| crystal | symmetry | system | method | remark | result |
|---|---|---|---|---|---|
| hydroxylated alpha-Al2O3 (0001) carrying 15.3 × 10¹⁴ bridging OH/cm² | - | band of the symmetric C-H stretch of CH3 bonded to N (2 modes per cell) at the reacting site before the step O-H* + O-SiMe2(NMe2)* → (O)2SiMe2* + HNMe2 (earlier: SiMe2(NMe2)2 binds at O-H and loses NMe2 as HNMe2), 1.4 nm² cell | DFT-PBEsol | such values missed their lab check in r2SCAN+rVV10 | mean harmonic wavenumber weighted by IR intensity 2869 1/cm |
| α-cristobalite SiO2(101) surface with 4.9 single silanol groups per nm² | - | band of the Si-O stretch of OH bonded to Hf and Si (one mode per cell) at the reacting site before the step O-HfBr3* + H → O-HfBr2* + HBr (earlier: HfBr4 binds at O-H and loses Br as HBr), 1.6 nm² cell | DFT-PBEsol | such values missed their lab check in r2SCAN+rVV10; less sure, as it couples to atoms that were held | vibrational frequency in the harmonic approximation 802 1/cm |
| hydrogen-terminated silicon (100)-(2×1) with one hydrogen atom at each end of every dimer | - | band of the skeletal bend at CH bonded to two C and Hf (the 2nd highest in wavenumber of 3 such; 2 modes per cell) at the reacting site after the step Si-H* + Hf(MeCp)2Me(OMe) → Si-Hf(MeCp)2(OMe)* + CH4, 1.2 nm² cell | DFT-PBEsol | the product may have lower forms | mean harmonic wavenumber weighted by IR intensity 607 1/cm |
| bare Ru(0001) | - | band of the antisymmetric C-H stretch of CH3 bonded to C (4 modes per cell) at the reacting site before the step ZnEt* → Zn* + Et* (earlier: ZnEt2 dissociates at its bond to Et), 1.0 nm² cell | rev-vdW-DF2 | such values missed their lab check in r2SCAN+rVV10 | mean harmonic wavenumber weighted by IR intensity 2962 1/cm |
| 4H-carborundum | P6_3mc, #186 | complex formed by chlorine substituting for carbon and phosphorus substituting for silicon, 4H polytype, charge +2, Cs symmetry, local vibrational mode: the 2nd highest of 3, mostly of atoms other than the defect's P, in a phonon gap | PBEsol at r2SCAN's lattice | its lab check passed, but had no case like this | vibrational frequency in the harmonic approximation 668 1/cm |
| HfSiO4 | I41/amd | F on O's site next to P on Si's site, charge -4, C1 symmetry, local vibrational mode: the 3rd highest of 3, mostly of atoms other than the defect's P and F, in a phonon gap | DFT (r2SCAN) | its lab check passed, but had no case like this; may lie within the host's longitudinal optical band | vibrational frequency in the harmonic approximation 701 1/cm |
| β-trisilicon tetranitride | P6_3/m, #176 | complex formed by germanium substituting for silicon and magnesium substituting for silicon, charge -1, Cs symmetry, local vibrational mode: the 2nd highest of 2, mostly of atoms other than the defect's Mg | PBEsol at r2SCAN's lattice | - | vibrational frequency in the harmonic approximation 1178 1/cm |
| zinc-blende GaP | F-43m | interstitial H next to interstitial H, charge 0, D2d symmetry, local vibrational mode: the 3rd highest of 3, mainly a rattling of the whole H2 molecule | RPBE at r2SCAN's lattice | - | harmonic mode frequency ω (64-site supercell, Brillouin zone sampled at one point) 665 1/cm |